Calculated properties

AuPd, (11-20) film, slab thickness ca. 7 Å, Miller indices {110} referred to the underlying cubic lattice by r2SCAN (remark: doubtful) → density of states within about 0.2 eV of the Fermi level 0.647 states/eV per atom
Cr2NCl (P3m1), (11-20) surface, 7.8 Å film by PBEsol (remark: doubtful) → work function 4.64 eV
As3Hf2Si (P-4m2, No. 115), Zr(Hf) center, 25% Zr doping by r2SCAN → lattice constant a 3.650 Å, lattice constant c 8.196 Å, mean distance from the doped site to its 9 nearest neighbours 2.813 Å, change in volume per atom 0.828 %
lead selenide (PbSe) (Cmcm, No. 63), sheet, 1-layer by rev-vdW-DF2 → electron affinity 3.30 eV [expt.: PbSe (Fm-3m): electron affinity 4.2 eV]